Simulation summary

## trigonal Al6As5N in P31m
LAK results
remark: doubtful: it includes the strain energy of another functional's geometry
E_mix (ref. AlN and AlAs, both P63mc): 128.3 meV/atom

## trigonal Pd2In3 in P-3m1
DFT-HSE06 results
remark: without LO-TO splitting
highest-frequency Γ mode without LO–TO splitting: 176 cm-1

## tetragonal TaNi2B2 in I4/mmm
DFT-r2SCAN results
phonon-limited basal-plane resistivity at 300 K: 19.25 μΩ cm
c-axis resistivity due to electron-phonon scattering at 300 K: 7.482 μΩ cm
electron-phonon coupling parameter: 0.309
mean free path le of conduction electrons at 300 K: 8.361 nm

## SbBr3 in P-1, at 4 GPa
HSE06+D3(BJ) results
min. optical phonon freq. at Γ (imag. as negative): -37.38 cm-1

## isoferroplatinum (FePt3), -1.5% uniaxial strain along [110]
MACE-MPA-0 (machine-learned potential) results
remark: not the ground state; without LO-TO splitting
highest-frequency Γ mode without LO–TO splitting: 192 cm-1

## CsKSe in P42/mmc
mBEEF results
harmonic mean of the directional hole effective masses: 2.241 m₀

## CaLaAg2As2 in P-3m1
DFT-PBEsol results
density of electronic states g(E) within roughly 0.2 eV on either side of the Fermi level: 0.378 states/eV per atom
VRH shear modulus G: 34.07 GPa
VRH Young's modulus: 87.53 GPa
elastic stiffness constant C11: 145.0 GPa
elastic stiffness constant C12: 61.39 GPa
elastic stiffness constant C13: 46.60 GPa

## tetragonal HfMoN in P4/nmm
OFR2 results
calculated bandgap energy: 0.0 eV

## trigonal cadmium metaphosphate in P-31m
DFT-HSE06 results
remark: doubtful
harmonic mean of the directional hole effective masses: 1.282 m₀

## MgPtO3 in Cmcm
GAM results
min. optical phonon freq. at Γ (imag. as negative): 59.29 cm-1

## Cd2HgZnTe4 in Amm2
DFT-PBEsol results
VRH shear modulus G: 15.80 GPa
VRH Young's modulus: 42.24 GPa
polycrystalline Poisson's ratio ν (Hill average): 0.337
aggregate compressional wave velocity VP: 3.174 km/s
isotropic aggregate VS: 1.574 km/s

## tetragonal TiRhCo2 in I4/mmm, at 4.5 GPa
DFT (LDA) results
density of electronic states g(E) within roughly 0.2 eV on either side of the Fermi level: 1.111 states/eV per atom
average vF: 2.412 10⁵ m/s

## Ga4AlN4P in R3m
DFT-PBEsol results
min. optical phonon freq. at Γ (imag. as negative): 63.67 cm-1

## rhombohedral Ga7P3As3Sb in R3m, +2.4% uniaxial strain along [0001]
MACE-MPA-0 (machine-learned potential) results
energy relative to the unstrained structure: 4.624 meV/atom
σ (uniaxial, tension positive): 2.645 GPa

## tetragonal LaYAgAl in P4mm
DFT-HSE06 results
calculated bandgap energy: 0.0 eV

## cubic V6PtMg in Pm-3
DFT (LDA) results
volume: 13 Å³ per atom